r²SCAN+rVV10 predicts that atomic chlorine adsorbed on the GaAs(110) surface with one OH on each topmost Ga atom and one H on each topmost As atom (θ = 0.74 nm⁻²) (remark: a bond of the surface opens) has a deformation energy of the surface of 2.36 eV, an interaction energy of the deformed adsorbate and surface of -4.89 eV, a nonlocal dispersion term of the adsorption energy of -0.06 eV, a zero-point energy change on adsorption of 0.03 eV and a highest harmonic wavenumber of the adsorbate of 368 cm-1.

DD-PBE0 gives hydrogen interstitial defect in amorphous In-Ga-Zn oxide of metal composition In:Ga:Zn = 2:2:1 (N = 168 atoms, sample 2) (remark: a learned potential made the glass; not checked against measurements) a transition level below conduction band (+1/-1, between each charge's most stable site, counting only the hydride at -1) of -0.37 eV and a transition level below conduction band (+1/-1, between each charge's most stable site) of -0.24 eV.

r²SCAN with spin–orbit coupling + Boltzmann transport with a constant relaxation time gives LaMg<sub>2</sub>Pd (Cmcm, orthorhombic) (structure optimized with r2SCAN, axes chosen so that b > c > a) (remark: the same calculation in r2SCAN missed its lab check on Hall coefficients for a constant mean free path; the mean Hall coefficient's sign depends on the scattering that is assumed; so anisotropic that a polycrystal's value can lie far from the mean) an ordinary weak-field Hall coefficient at 295 K (negative if electron-like) (field along a) of 2.01 ×10⁻¹⁰ m³/C, an ordinary weak-field Hall coefficient at 295 K (negative if electron-like) (field along b) of -5.83 ×10⁻¹⁰ m³/C, an ordinary weak-field Hall coefficient at 295 K (negative if electron-like) (field along c) of -9.28 ×10⁻¹⁰ m³/C and an ordinary weak-field Hall coefficient at 295 K (negative if electron-like) (averaged over directions) of -4.37 ×10⁻¹⁰ m³/C.

r2SCAN meta-GGA gives ZnO with 41.7% cation-site Cd doping in the layered-hexagonal (h-BN-type) phase, layers held planar (cell and ions relaxed to zero stress, single Zn<sub>28</sub>Cd<sub>20</sub>O<sub>48</sub> SQS cell) (remark: not checked against measurements) an energy relative to the wurtzite phase of 85.0 meV per formula unit.

r2SCAN meta-GGA gives a Ga atom (bonded to 4 O; 3.61 Å from the defect) at an O vacancy (charge +2; the missing O was bonded to 1 In, 1 Ga and 2 Zn; nearest metals Ga at 2.2 Å, In at 2.4 Å, Zn at 2.7 Å, Zn at 2.9 Å and Ga at 3.3 Å) in amorphous InGaZnO4 (cooled at 270 K/ps) (remark: not checked against measurements; a learned potential made the glass; without the cell's charged background, about 0.2 eV higher per unit of positive charge; with the core hole its sign may differ) an initial-state Ga 1s binding-energy shift (relative to its element's mean in the defect-free film) of -0.25 eV and an initial-state Ga 1s binding-energy shift (relative to the same atom without the defect) of -0.12 eV.

r²SCAN+rVV10 gives Gd-doped tetragonal (P42/nmc) HfO<sub>2</sub> with Gd on 6.25% of cation sites and compensating vacancies on 1.56% of O sites (epitaxially strained to the (001) plane of the polar phase at +3% biaxial strain, in its own lowest-energy orientation, single Hf<sub>30</sub>Gd<sub>2</sub>O<sub>63</sub> SQS) (remark: the tetragonal cell is distorted, and is tetragonal only on average) a mean Bader charge of Gd of 2.23 e, a mean Bader charge of Hf of 2.72 e and a mean Bader charge of O of -1.37 e.

PBE0-D3(BJ)/SMD//B3LYP-D4 gives the reaction in water in which HF, acting with H<sub>3</sub>PO<sub>4</sub>, cleaves the Si–O bond of a Si(OSiH<sub>3</sub>)<sub>3</sub>-OH cluster used to model SiO<sub>2</sub> (microsolvated by 3 additional H2O, c(preassociated etchant) = 1 mol/L, associative path) (remark: this method missed its lab check) a Gibbs energy of the reactant complex relative to the separated reactants (25 °C) of 12.9 kJ/mol, a Gibbs energy of the first transition state relative to the separated reactants (Si-F forms and H transfer, 25 °C) of 58.7 kJ/mol, a Gibbs energy of the first intermediate relative to the separated reactants (adduct, 25 °C) of 50.0 kJ/mol, a Gibbs energy of the second intermediate relative to the separated reactants (adduct, 25 °C) of 43.9 kJ/mol, a Gibbs energy of the third intermediate relative to the separated reactants (adduct, 25 °C) of 41.0 kJ/mol and a Gibbs energy of the fourth transition state relative to the separated reactants (Si-O breaks, 25 °C) of 45.3 kJ/mol.

ωB97X-D3(BJ) gives gaseous InH2(NMe3)⁻ (singlet, anion of: dihydrido(trimethylamine)indium) a In-H distance (center to ligand) of 1.902 Å, a In-N distance of 2.687 Å, a H-In-H angle of 95 degrees, a smallest H-In-N angle of 81 degrees and a largest H-In-N angle of 82 degrees.

DFT (PBEsol) predicts that Mg-Ta co-doped wurtzite AlN with 25% Mg and 12.5% Ta on the cation sites ((0001) film with ε<sub>xx</sub> = ε<sub>yy</sub> = -2% in the film plane, one Al<sub>30</sub>Mg<sub>12</sub>Ta<sub>6</sub>N<sub>48</sub> SQS supercell, all dipoles reversed together via the layered hexagonal structure) (remark: the same calculation in r2SCAN+rVV10 missed its lab check; real films switch at far lower fields) has an intrinsic coercive field from the path's steepest slope (forward) of 29.8 MV/cm and an intrinsic coercive field from the path's steepest slope (backward) of 28.1 MV/cm.

ωB97M-V//ωB97X-D3(BJ) gives the gas-phase dissociation dmae → CH2NMe2 + HCHO (parent molecule: 2-dimethylaminoethoxyl radical) (remark: not checked against measurements) a bond dissociation energy at 0 K of 0.18 eV.

optB88-vdW//rev-vdW-DF2 gives the dissociation of adsorbed CH<sub>3</sub>CH<sub>2</sub>OH into adsorbed CH<sub>2</sub>CH<sub>2</sub>OH and H on F-precovered Ir(111) (11.6 F atoms per nm²) (1.03 nm² surface supercell) (remark: the same calculation in rev-vdW-DF2 missed its lab check on clean surfaces' barriers; any barrier to entering the layer is left out) an energy of the transition state relative to the gas-phase reactant of -1.64 eV.

DD-r²SCAN predicts that lanthanum substituting for hafnium in HfSiO<sub>4</sub> (I4<sub>1</sub>/amd, tetragonal) (lowest-energy structure taken separately for each charge) (remark: not checked against measurements) has a relaxation volume (charge 0) of 18.6 Å³.